DFT results

amorphous SiO2 with 4.1 OH per nm², band of the symmetric Ru-C stretch of CH bonded to two C and Ru (mixed with the Ru-O stretch of OH bonded to Ru and Si; one mode per cell) at the reacting site before the step O-H* + O-Ru(C5H5)* → (O)2Ru* + CpH (earlier: RuCp2 binds at O-H and loses Cp as CpH), 1.5 nm² cell
functional: r²SCAN+rVV10
remark: one small patch, and a learned potential made the glass
mean length of the stretching bonds: 2.108 Å
Cartesian force constant between the bond's two atoms (along the bond): 9.0 eV/Å²